At the r²SCAN level, Rh2As [Fm-3m] shows an abs. cross section per particle volume (small sphere in water, 400–700 nm) of 18 μm²/μm³ and an abs. cross section per particle volume (small sphere in water, 700–1350 nm) of 7.9 μm²/μm³.

According to r2SCAN+rVV10, monoclinic YCuSnTe₃ [#11] has an E_above_hull of 63 meV per atom, a cohesive energy of 3.99 eV/atom, a theoretical density of 6.20 g/cm³ and an E_form (SOC) of -0.741 eV/atom.

According to r2SCAN+rVV10, rhombohedral NaAgSr₂Cl₆ [#146] has an electron density-of-states effective mass of 0.45 mₑ, a 300 K effective density of conduction-band states NC of 7.6e+18 cm^-3, an energy offset of the second conduction band from the first of 1.94 eV, a valence-band hole effective mass of 13 mₑ, an effective hole mass for density of states calculations of 16 mₑ and a 300 K effective density of valence-band states NV of 1.6e+21 cm^-3.

According to r2SCAN+rVV10, rhombohedral Cs₂Rb₂HgP₂ [#166] has a CBM effective mass of 0.32 mₑ.